Calculated properties

an extra Co atom in amorphous La2O3, charge +1, mean over cells | r²SCAN (remark: not checked against measurements; a learned potential made the glass; the glass settles at the lowest site, which raises the barrier; a lower path may be missing) | barrier to diffuse 10 Å from its lowest-energy site: 2.80 eV
zincite (ZnO), Al_Zn–Ag_Zn center, charge +1, C1 symmetry, local vibrational mode: the 5th highest of 8, in a phonon gap | r²SCAN (remark: its lab check passed, but had no case like this) | vibrational frequency in the harmonic approximation: 343 cm⁻¹
third transition state in the aqueous cleavage of the Si-O bond of SiH(OSiH3)2-OSiH3 (a cluster model of hydrogen silsesquioxane) by HF2⁻, 3 further explicit waters, etchant at 1 mol/L, associative path; at this point: Si-O breaks | ωB97M-V/SMD//B3LYP-D4 | Wiberg bond index (WBI) for the Si-O bond to the departing group: 0.23 | net atomic charge of the silicon centre from intrinsic atomic orbitals: 1.68 e | leaving O atom charge (IAO): -0.89 e
bare Si(001)-2×1, band of the bend of SiH bonded to three Si (2 modes per cell) at the reacting site after the step H2O(g) → OH* + H* (at the two atoms of one dimer (bare Si and bare Si)), in-plane cell area of 2.4 nm² | rev-vdW-DF2 (remark: not checked against measurements; the product may have lower forms) | IR intensity per cell with the field normal to the surface: 0.7 km/mol
hydroxylated (101) face of α-cristobalite SiO2 with 4.9 OH nm⁻² present as single silanols, band of the bend of OH bonded to Si (mixed with the skeletal bend at CH bonded to two C and Hf; the lower in wavenumber of 2 such; one mode per cell) at the reacting site after the step O-H* + Hf(MeCp)2Me(OMe) → O-Hf(MeCp)2(OMe)* + CH4, in-plane cell area of 1.6 nm² | rev-vdW-DF2 (remark: such values missed their lab check in r2SCAN+rVV10; the product may have lower forms) | vibrational frequency in the harmonic approximation: 850 cm⁻¹
monoclinic HfO2(-111) after chlorination, with terminal and bridging Cl densities of 2.3 and 6.9 per nm², recoil ejection of HfCl3 from the surface, 17.21 eV recoil along the outward surface normal applied to HfCl3 as a unit, bridging ligands included, 4 Hf-O and 5 Cl-Hf surface bonds, Hf 2.16 Å beneath the topmost atom, 1.31 nm² supercell, T = 0 K, single MD trajectory | r²SCAN molecular dynamics (remark: may be off, as the trajectory didn't conserve energy well) | HfCl3 displacement along the outward normal at t = 160.53 fs: 3.53 angstrom | HfCl3 displacement along the outward normal at t = 199.53 fs: 4.04 angstrom | HfCl3 displacement along the outward normal at t = 238.53 fs: 4.51 angstrom | HfCl3 displacement along the outward normal at t = 280.53 fs: 5.01 angstrom | HfCl3 displacement along the outward normal at t = 325.53 fs: 5.50 angstrom | HfCl3 displacement along the outward normal at t = 370.52 fs: 6.01 angstrom
pristine (100)-oriented Si0.5Ge0.5 surface with p(2×2)-ordered asymmetric dimers, one impact of a neutral 25 eV Ar atom, normally incident, aimed 0.80 Å from a top-layer Ge atom and 1.81 Å from one 1.5 Å deep, substrate temperature 0 K, depths relative to the highest substrate atom, negative above it | r²SCAN molecular dynamics (remark: one trajectory, not a mean) | substrate kinetic energy Ek at 520.4 fs: 5.25 eV
cubic C (space group Fd-3m, #227), S_C, spin-polarized, total moment 0 μB at charge state +2 and 1 μB at charge state +1 | HISS | configuration coordinate displacement ΔQ for the +2/+1 transition: 0.97 amu^½ Å | maximum atomic displacement between charge states +2 and +1: 0.15 angstrom
gaseous cyclopentadiene (CpH), C atom (bonded to H and 2 C; C-C 1.35 to 1.46 Å; one of 2 alike), one molecule in free space | CCSD(T) with a fixed core hole on r²SCAN+rVV10 geometries | C 1s core-level shift with respect to C bound to 4 H atoms in gaseous CH4: -0.44 eV
indium gallium oxide (amorphous, 1 In per 1 Ga), O atom (bonded to 3 In and 1 Ga; 3.58 Å from the defect) at interstitial H (charge -1; as H on metal; nearest metals Ga at 1.5 Å, In at 2.0 Å, In at 2.8 Å, Ga at 3.1 Å and In at 3.5 Å) | r²SCAN (remark: not checked against measurements; a learned potential made the glass; usually not the lowest form at this charge; without the cell's charged background, about 0.2 eV higher per unit of positive charge; with the core hole its sign may differ) | O 1s binding energy shift in the initial-state approximation, relative to the O mean in the pristine film: -0.18 eV | initial-state O 1s core-level shift (CLS) from the same atom's binding energy in the pristine structure: -0.17 eV
second intermediate of Zr-O bond breaking in the aqueous etching of ZrO2 by HF (modeled with the Zr(OH)3-OZr(OH)3 cluster), 6 further explicit waters, etchant at 1 mol/L, a path on which the metal first binds the new group; at this point: with the bond whole and a new group other than water on the metal | B3LYP-D4/C-PCM | interatomic distance r(Zr-O) for the bond to the departing group: 2.154 angstrom | length of the new Zr-F bond: 2.017 angstrom | angle between the newly formed bond and the leaving-group bond: 163 °
bare Ni(111), surface Ni atom (bonded to H and 9 Ni, and to C of the adsorbate; level with the adsorbate-free surface's top heavy atom; one of 2 alike) beside the adsorbed product of the step ZnEt2 → ZnEt* + Et*, coverage 1.20 per nm² | r²SCAN on r²SCAN+rVV10 geometries (remark: the product may have lower forms) | ground-state QTAIM charge of Ni: 0.10 e | Bader atomic charge q(Ni) in the core-hole final state, hole charge counted: 0.24 e | Ni local magnetic moment (spin part, ground state): 0.69 μ_B | local spin moment ms(Ni) with the core hole present: -0.04 μ_B